* monoclinic hafnium oxide, Ti-N pair (Ti_{Hf}–Nᵢ), net magnetization 1 μB (q = -2), 0 μB (q = -3), metastable geometry for q = -2: HISS (remark: one charge is never the lowest (negative U); the same atoms are lower as another defect; the host also self-traps holes; such barriers missed their lab check, and real ones can be far lower) Marcus barrier for valence-band hole capture by the -3 charge state 0.35 eV
* zinc blende Si₀.₅Ge₀.₅, Zn at the Si position (Zn_{Si}), atomically ordered alloy, net magnetization 2 μB/cell (q = 0), 1 μB/cell (q = -1): DD-r2SCAN (remark: the spin is unsure; depends on the cell's size; such barriers missed their lab check, and real ones can be far lower) Marcus barrier for valence-band hole capture by the -1 charge state 0.14 eV
* 4H-silicon carbide, Be-Mg pair (Be_{Si}–Mg_{Si}), hh configuration (hexagonal Si site + hexagonal Si site), total magnetic moment 2 μB for q = 0 and 1 μB for q = -1, metastable configuration for q = -1: DFT-HSE06 (remark: the spin is unsure; the carrier changes its orbital on the way; such barriers missed their lab check, and real ones can be far lower) Marcus barrier for valence-band hole capture by the -1 charge state 0.13 eV
* aluminum nitride (AlN), C-vacancy pair (C_{N}–V_{Al}), net magnetization 0 μB (q = 0), 1 μB (q = -1), metastable geometry for q = -1: DD-r2SCAN (remark: it has rearranged away from the named sites; one charge is never the lowest (negative U); the same atoms are lower as another defect; such barriers missed their lab check, and real ones can be far lower) Marcus barrier for conduction-band electron capture by the 0 charge state 0.34 eV
* cubic indium oxide, Zn at the In position (Zn_{In}), In site with 6 O ligands, mean bond length 2.19 Å, net spin moment 1 μB when the charge is 0 and 0 μB when it is -1, metastable geometry at charge 0: DFT-HSE06 (remark: the same atoms are lower as another defect; the host also self-traps holes; such barriers missed their lab check, and real ones can be far lower) Marcus barrier for valence-band hole capture by the -1 charge state 0.00 eV
* silicon (Si), As-F pair (As_{Si}–Fᵢ), net spin moment: 0 μB for charge +2, 1 μB for charge +1: DD-r2SCAN (remark: one charge is never the lowest (negative U); the pair isn't bound at some charges; such barriers missed their lab check, and real ones can be far lower) Marcus barrier for conduction-band electron capture by the +2 charge state 0.17 eV, classical hole trapping barrier from configuration-coordinate potential energy curves, defect charge +1 before capture 0.11 eV, Marcus barrier for valence-band hole capture by the +1 charge state 0.32 eV
* cassiterite (tin dioxide), Ca at the Sn position (Ca_{Sn}), net spin moment: 3 μB for charge +1, 2 μB for charge 0: HISS (remark: the spin is unsure; such barriers missed their lab check, and real ones can be far lower) Marcus barrier for conduction-band electron capture by the +1 charge state 0.58 eV, classical hole trapping barrier from configuration-coordinate potential energy curves, defect charge 0 before capture 0.03 eV, Marcus barrier for valence-band hole capture by the 0 charge state 0.03 eV
* alpha-quartz silica, Zr-vacancy pair (Zr_{Si}–V_{O}), net magnetization 0 μB (q = +2), 1 μB (q = +1), metastable geometry for q = +1: DFT-r2SCAN (remark: it has rearranged away from the named sites; one charge is never the lowest (negative U); an unsure charge correction; other motions may carry the capture; one vibration describes it poorly; such barriers missed their lab check, and real ones can be far lower) Marcus barrier for conduction-band electron capture by the +2 charge state 0.31 eV
* beta-silicon nitride, Ge-P pair (Ge_{Si}–P_{Si}), net spin moment: 0 μB for charge +1, 1 μB for charge 0: DD-r2SCAN (remark: one charge is never the lowest (negative U); such barriers missed their lab check, and real ones can be far lower) Marcus barrier for conduction-band electron capture by the +1 charge state 0.02 eV, Marcus barrier for valence-band hole capture by the 0 charge state 2.46 eV
* cubic yttrium oxide in No. 206, Ni at the Y position (Ni_{Y}), Y site with 6 O ligands, mean bond length 2.28 Å, net spin moment 1 μB when the charge is -2 and 0 μB when it is -3, metastable geometry at charge -3: DD-r2SCAN (remark: it has rearranged away from the named sites; from an extrapolated curve; such barriers missed their lab check, and real ones can be far lower) Marcus barrier for conduction-band electron capture by the -2 charge state 0.26 eV
* germanium (Ge), S-vacancy pair (S_{Ge}–V_{Ge}), net spin moment: 0 μB for charge 0, 1 μB for charge -1: DD-r2SCAN (remark: the spin is unsure; depends on the cell's size; such barriers missed their lab check, and real ones can be far lower) Marcus barrier for conduction-band electron capture by the 0 charge state 1.23 eV, Marcus barrier for valence-band hole capture by the -1 charge state 0.21 eV
* hexagonal lanthanum oxide, Sb at the La position (Sb_{La}), net magnetization 0 μB (q = +2), 1 μB (q = +1), metastable geometry for q = +2: DFT-r2SCAN (remark: one charge is never the lowest (negative U); such barriers missed their lab check, and real ones can be far lower) Marcus barrier for conduction-band electron capture by the +2 charge state 0.77 eV
* ordered Hf₀.₅Zr₀.₅O₂ in No. 7, W-H pair (W_{Hf}–Hᵢ), net magnetization 1 μB (q = 0), 2 μB (q = -1), metastable geometry for q = 0: DD-r2SCAN (remark: the host also self-traps holes; such barriers missed their lab check, and real ones can be far lower) Marcus barrier for valence-band hole capture by the -1 charge state 2.08 eV
* gallium phosphide (GaP), As at the Ga position (As_{Ga}), net spin moment: 0 μB for charge +2, 1 μB for charge +1: DFT-r2SCAN (remark: the same atoms are lower as another defect; such barriers missed their lab check, and real ones can be far lower) Marcus barrier for conduction-band electron capture by the +2 charge state 1.62 eV, classical hole trapping barrier from configuration-coordinate potential energy curves, defect charge +1 before capture 0.06 eV, Marcus barrier for valence-band hole capture by the +1 charge state 0.05 eV
* wurtzite GaN in P63mc, vacancy of Ga next to interstitial F, net spin 1 μB at charge +1 and 2 μB at charge 0: DFT-HSE06 (remark: the spin is unsure; may be a broken-symmetry spin state; the same atoms are lower as another defect; other motions may carry the capture; such barriers missed their lab check, and real ones can be far lower) Marcus barrier for conduction-band electron capture by the +1 charge state 1.09 eV
* tetragonal strontium titanate in No. 140, Ir at the Ti position (Ir_{Ti}), net spin moment: 3 μB for charge +2, 2 μB for charge +1: DFT-HSE06 (remark: the carrier changes its orbital on the way; depends on the cell's size; may include a distortion of the host itself; such barriers missed their lab check, and real ones can be far lower) Marcus barrier for conduction-band electron capture by the +2 charge state 0.41 eV, classical hole trapping barrier from configuration-coordinate potential energy curves, defect charge +1 before capture 0.05 eV, Marcus barrier for valence-band hole capture by the +1 charge state 0.05 eV
* beta-Ga2O3 in C2/m, Mg on Ga's site next to a vacancy of Ga, on the Ga site with 4 O neighbours at a mean 1.84 Å and the Ga site with 6 O neighbours at a mean 2.00 Å, net spin 2 μB at charge -2 and 1 μB at charge -3, in a metastable form at charge -2: DFT-HSE06 (remark: the pair isn't bound at some charges; an unsure charge correction; the carrier changes its orbital on the way; the host also self-traps holes; its two charges lie on unlike sites; such barriers missed their lab check, and real ones can be far lower) Marcus barrier for valence-band hole capture by the -3 charge state 0.06 eV
* cadmium telluride (CdTe), Os at the Cd position (Os_{Cd}), net spin moment: 1 μB for charge +1, 2 μB for charge 0: HISS (remark: the spin is unsure; such barriers missed their lab check, and real ones can be far lower) Marcus barrier for conduction-band electron capture by the +1 charge state 0.38 eV, Marcus barrier for valence-band hole capture by the 0 charge state 0.31 eV
* zinc-blende ZnSe in F-43m, Ge on Zn's site, net spin 1 μB at charge +1 and 0 μB at charge 0: HISS (remark: such barriers missed their lab check, and real ones can be far lower) Marcus barrier for conduction-band electron capture by the +1 charge state 0.37 eV, classical hole trapping barrier from configuration-coordinate potential energy curves, defect charge 0 before capture 0.90 eV, Marcus barrier for valence-band hole capture by the 0 charge state 0.55 eV
* anatase TiO2 in I41/amd, vanadium (V, which isn't a vacancy) on Ti's site, net spin 1 μB at charge 0 and 2 μB at charge -1: DD-r2SCAN (remark: the host also self-traps holes; such barriers missed their lab check, and real ones can be far lower) Marcus barrier for valence-band hole capture by the -1 charge state 1.09 eV
* rhombohedral lanthanum aluminate in No. 167, vanadium at the Al position, net spin moment: 1 μB for charge +1, 2 μB for charge 0: DFT-r2SCAN (remark: the carrier changes its orbital on the way; such barriers missed their lab check, and real ones can be far lower) Marcus barrier for conduction-band electron capture by the +1 charge state 0.40 eV, classical hole trapping barrier from configuration-coordinate potential energy curves, defect charge 0 before capture 0.67 eV, Marcus barrier for valence-band hole capture by the 0 charge state 0.51 eV
* zirconium silicate (ZrSiO₄) in No. 141, O monovacancy (V_{O}), net spin moment: 0 μB for charge +2, 1 μB for charge +1: DD-r2SCAN (remark: one charge is never the lowest (negative U); other motions may carry the capture; one vibration describes it poorly; such barriers missed their lab check, and real ones can be far lower) Marcus barrier for conduction-band electron capture by the +2 charge state 0.14 eV
* magnesium oxide (MgO), Tc at the Mg position (Tc_{Mg}), net spin moment: 3 μB for charge +2, 2 μB for charge +1: DFT-HSE06 (remark: the carrier changes its orbital on the way; such barriers missed their lab check, and real ones can be far lower) Marcus barrier for conduction-band electron capture by the +2 charge state 1.25 eV, classical hole trapping barrier from configuration-coordinate potential energy curves, defect charge +1 before capture 0.70 eV, Marcus barrier for valence-band hole capture by the +1 charge state 0.65 eV
* monoclinic ZrO2 in P21/c, Ni on Zr's site, net spin 2 μB at charge -2 and 1 μB at charge -3: HISS (remark: the carrier changes its orbital on the way; one vibration describes it poorly; from an extrapolated curve; such barriers missed their lab check, and real ones can be far lower) Marcus barrier for conduction-band electron capture by the -2 charge state 0.23 eV
* Cu2O in Pn-3m, vacancy of Cu, net spin 1 μB at charge 0 and 0 μB at charge -1, in a metastable form at charge 0: DFT-HSE06 (remark: such barriers missed their lab check, and real ones can be far lower) Marcus barrier for valence-band hole capture by the -1 charge state 0.22 eV
* α-Al2O3 in R-3c, W on Al's site, net spin 0 μB at charge -3 and 1 μB at charge -4: DD-r2SCAN (remark: one charge is never the lowest (negative U); a lower electronic state was found; an unsure charge correction; one vibration describes it poorly; a lower state was found; from an extrapolated curve; such barriers missed their lab check, and real ones can be far lower) Marcus barrier for conduction-band electron capture by the -3 charge state 0.05 eV
* alpha-quartz germanium dioxide, B at the Ge position (B_{Ge}), net spin moment: 1 μB for charge 0, 0 μB for charge -1: DD-r2SCAN (remark: other motions may carry the capture; the carrier changes its orbital on the way; one vibration describes it poorly; such barriers missed their lab check, and real ones can be far lower) Marcus barrier for valence-band hole capture by the -1 charge state 0.28 eV
* h-boron nitride, N-on-B antisite (N_{B}), net spin moment: 0 μB for charge 0, 1 μB for charge -1: DD-r2SCAN (remark: a lower electronic state was found; the same atoms are lower as another defect; other motions may carry the capture; one vibration describes it poorly; from an extrapolated curve; such barriers missed their lab check, and real ones can be far lower) Marcus barrier for valence-band hole capture by the -1 charge state 0.87 eV
* IGZO (InGaZnO₄) in No. 10, W-Zn pair (W_{In}–Zn_{Ga}), ordered cation arrangement, at the In site with 6 O nearest neighbours, mean distance 2.19 Å, net magnetization 1 μB in charge state +1 and 2 μB in charge state 0, metastable structure in charge state +1: DFT-r2SCAN (remark: one charge would lose its carrier to a band; from an extrapolated curve; such barriers missed their lab check, and real ones can be far lower) Marcus barrier for conduction-band electron capture by the +1 charge state 0.37 eV, Marcus barrier for valence-band hole capture by the 0 charge state 0.57 eV
* carbon (C) in No. 227, O-vacancy pair (O_{C}–V_{C}), net spin moment: 3 μB for charge -1, 2 μB for charge -2: DD-r2SCAN (remark: the spin is unsure; a lower electronic state was found; such barriers missed their lab check, and real ones can be far lower) Marcus barrier for conduction-band electron capture by the -1 charge state 0.04 eV